{"compound": "initially bare Cu(111), after adsorbing 18.2 Cl per nm²", "system": "0.66 nm² cell", "method": "rev-vdW-DF2//r2SCAN+rVV10", "remark": "a rebuilt layer, which a real surface needn't reach; r2SCAN+rVV10 missed its lab check on level shifts; r2SCAN+rVV10's magnetism here may be an artefact", "electronic work function [eV]": 6.02, "ΔΦ relative to the unmodified surface [eV]": 0.96}
{"compound": "bare TiN(100)", "system": "reaction RuO4 → RuO3* + O* at a full inhibitor layer of HCOOH (bound by HCOOH → CHO2* + ½ H2; 5.6 per nm²), less one molecule per cell,, 1.78 nm² cell, gas at 10 Pa", "method": "transition-state theory on optB88-vdW//r2SCAN+rVV10", "remark": "not checked against measurements; the product can fall back, so it assumes a further step that takes 1 s; with estimated vibrations", "log10 of net reaction events per site per second at 150 °C, disregarding competing reactions": -4.5, "log10 of net reaction events per site per second at 250 °C, disregarding competing reactions": -3.5, "log10 of net reaction events per site per second at 350 °C, disregarding competing reactions": -2.8}
{"compound": "Al-for-W substitution at the (103)[010] symmetric tilt grain boundary in WSi₂ with the C11b structure", "system": "one solute atom per 1.00 nm²", "method": "r²SCAN", "remark": "not checked against measurements", "E_seg,min (from a substitutional site in bulk WSi₂, negative if bound) [eV]": -1.08}
{"compound": "CH₃NC(CH₃)NCH on Ir(111)", "method": "RPBE//rev-vdW-DF2", "remark": "the same calculation in rev-vdW-DF2 missed its lab check", "energy of formation from CH₄(g), NH₃(g) and H₂(g) [eV]": 5.70}